Simulation summary

Task: estimate the r²SCAN with a full core hole result for an O atom (neighbours Ga at 1.91 Å (which has 5 O), Zn at 2.01 Å (4 O), In at 2.17 Å (5 O), In at 2.21 Å (5 O); 2.6 Å from the defect) at an O vacancy (charge +2; the missing O was bonded to 2 In, 1 Ga and 1 Zn; nearest metals In at 2.3 Å, Zn at 2.4 Å, In at 2.5 Å, Ga at 2.8 Å and Zn at 3.3 Å) in InGaZnO4 in the amorphous phase (spectrum broadened by 1 eV, photon energies calibrated using the experimental ZnO peak) (remark: not checked against measurements; a learned potential made the glass).
Answer: O K-edge σ_abs at peak 1 of 2 1.34 Mb and absolute height of the 2nd of 2 peaks in the oxygen K-edge absorption spectrum 0.76 Mb